{"compound": "YRh4In3", "space_group": "P4/mmm", "method": "r²SCAN", "DOS at the Fermi level [per eV per atom]": 0.23}
{"compound": "Ti5IrPd4", "space_group": "P4/mmm, #123", "method": "r²SCAN", "DOS at the Fermi level [per eV per atom]": 0.85}
{"compound": "Na15Pb4", "space_group": "I-43d, #220", "method": "r²SCAN", "DOS at the Fermi level [per eV per atom]": 0.45}
{"compound": "Ti4C2P", "space_group": "Cmcm", "method": "r²SCAN", "DOS at the Fermi level [per eV per atom]": 0.36}
{"compound": "LaFe2Si", "space_group": "R-3m", "method": "r²SCAN", "DOS at the Fermi level [per eV per atom]": 0.45}
{"compound": "La4Mg3Sn", "space_group": "R-3m, #166", "method": "r²SCAN", "DOS at the Fermi level [per eV per atom]": 1.01}
{"compound": "Ti4V3Cr5", "space_group": "Amm2, #38", "method": "r²SCAN", "DOS at the Fermi level [per eV per atom]": 1.00}
{"compound": "Gd3Mg3HgGa2", "space_group": "P-62m, #189", "method": "r²SCAN", "DOS at the Fermi level [per eV per atom]": 0.37}
{"compound": "Mo2RuPd", "space_group": "I4/mmm, #139", "method": "r²SCAN", "DOS at the Fermi level [per eV per atom]": 0.51}
{"compound": "Y4CuSe2S", "space_group": "P2/m, #10", "method": "r²SCAN", "DOS at the Fermi level [per eV per atom]": 0.61}
{"compound": "RhIrZnGe", "space_group": "F-43m, #216", "method": "r²SCAN", "DOS at the Fermi level [per eV per atom]": 0.44}
{"compound": "Ta4Nb5Pd2", "space_group": "P-1", "method": "r²SCAN", "DOS at the Fermi level [per eV per atom]": 0.84}